Q: What does LDA give for Ta$_4$Pt$_4$AlIn$_3$ [P-43m] (remark: doubtful: it includes the strain energy of another functional's geometry)?
A: The ΔH$_f$ is -0.47 eV/atom.

Task: estimate the PET-MAD-S 1.6 (machine-learned potential) result for Cs3F2Cl [P-3m1].
Answer: ΔH$_f$ -2.65 eV/atom